DFT results

crystal & space group & system & measured & method & remark & electron effective mass m* [m₀] \\
\hline
Cd$_6$BeTe$_7$ & R3 & - & - & HSE06 & - & 0.11 \\
Au$_2$SO$_3$ & P2$_1$/c & - & - & r2SCAN & doubtful & 1.23 \\
Si$_2$C$_3$ & C2/m & -1% uniaxial deformation along [100] & - & PBEsol & - & 0.59 \\
Ag$_6$TeO$_6$ & R-3 & - & - & EV93 & - & 0.59 \\
In$_3$Sc$_4$N$_7$ & I4/mmm & -0.5% (001) biaxial strain & - & r2SCAN & - & 0.34 \\
NbScSr$_2$O$_6$ & I4/m & - & - & PBEsol & doubtful & 0.76 \\
C$_9$H$_6$AuClN$_3$PS$_3$ & P-1 & at 2 gigapascals & - & HISS & doubtful & 5.47 \\
NiAs-type BaO & P6$_3$/mmc & - & BaO (phase not stated): electron mass 0.59 m_e (600 K, Hall mobility) & r2SCAN+D4 & - & 0.55 \\
C$_6$F$_4$I$_2$ & P2$_1$/c & +2% (001) biaxial strain & - & rVV10 & - & 0.63 \\
C$_2$H$_{12}$Ga$_2$N$_2$ & P2$_1$/c & +2.25% shear deformation between [001] and [010] & - & rMS-RPBEl & - & 1.08 \\
CIN & Pmmn & - & - & HSE06+D3 & - & 1.16 \\
Zn$_2$TlKP$_2$ & P-3m1 & - & - & r2SCAN-L & - & 0.39 \\